* hcp Ru (20-21)[1-210] symmetric tilt grain boundary containing Ti, Γ = 1/0.72 atoms/nm²: r2SCAN (remark: only its sign was checked against measurements; the host has moments that may be an artifact) Rice-Wang embrittlement energy per solute atom, signed negative for embrittlers and positive for cohesion enhancers, solute at its lowest-energy site on either fracture surface -0.06 eV, areal change in separation energy caused by the solute, for the most favorable site on either fracture surface -0.01 J/m²
* B-Nb2O5 [C2/c], interstitial Ru, with the pure elements as reservoirs: rev-vdW-DF2 with HSE06 band edges (remark: a lower state may be missing; not checked against measurements) formation energy (EF = Eg/2) -0.59 eV, defect charge state q (EF at midgap) 2 e